Simulation summary

ωB97M-V//ωB97X-D3(BJ) predicts that gaseous Sb(tBu)Cl2 (name: (tert-butyl)dichloroantimony) has an energy change on structural relaxation of the cation after vertical ionization of -0.53 eV. ωB97M-V//ωB97X-D3(BJ) predicts that gaseous NbCl4(NEtMe) (name: tetrachloro(ethylmethylamido)niobium) (remark: the ion is at best metastable) has an energy change on structural relaxation of the cation after vertical ionization of -1.24 eV. ωB97M-V//ωB97X-D3(BJ) predicts that gaseous Y(NMe2)2(OH) (name: bis(dimethylamido)(hydroxo)yttrium) has an energy change on structural relaxation of the cation after vertical ionization of -0.62 eV and a negative-ion energy change on relaxing from the neutral's geometry of -0.20 eV. ωB97M-V//ωB97X-D3(BJ) predicts that gaseous MoO2(NH2)(iPr-amd) (name: amido(N,N'-diisopropylacetamidinato)dioxomolybdenum) has an energy change on structural relaxation of the cation after vertical ionization of -0.30 eV and a negative-ion energy change on relaxing from the neutral's geometry of -0.97 eV. ωB97M-V//ωB97X-D3(BJ) predicts that gaseous Sn(hmds)(OH) (name: (bis(trimethylsilyl)amido)(hydroxo)tin) has an energy change on structural relaxation of the cation after vertical ionization of -0.69 eV and a negative-ion energy change on relaxing from the neutral's geometry of -0.39 eV. ωB97M-V//ωB97X-D3(BJ) predicts that gaseous Ti(GeH3)(NMe2)3 (name: tris(dimethylamido)(germyl)titanium) has an energy change on structural relaxation of the cation after vertical ionization of -0.73 eV and a negative-ion energy change on relaxing from the neutral's geometry of -0.86 eV. ωB97M-V//ωB97X-D3(BJ) gives gaseous TiCl4(py) (name: tetrachloro(pyridine)titanium) an energy change on structural relaxation of the cation after vertical ionization of -0.92 eV and a negative-ion energy change on relaxing from the neutral's geometry of -0.52 eV. ωB97M-V//ωB97X-D3(BJ) gives gaseous LaCp2(SiH3) (name: bis(cyclopentadienyl)(silyl)lanthanum) a ΔE_relax (cation, neutral geometry → rearranged cation geometry) of -0.64 eV and a negative-ion energy change on relaxing from the neutral's geometry of -0.12 eV. ωB97M-V//ωB97X-D3(BJ) gives gaseous SeCl(NiPr2) (name: chloro(diisopropylamido)selenium) (remark: the ion is at best metastable) an energy change on structural relaxation of the cation after vertical ionization of -0.65 eV.